Calculations on gaseous Sn(OH)(iPr-amd) (name: (N,N'-diisopropylacetamidinato)(hydroxo)tin) with r2SCAN-D4//ωB97X-D3(BJ) (remark: not checked against measurements; the ion is at best metastable) yield a vertical detachment energy of the anion of 0.97 eV.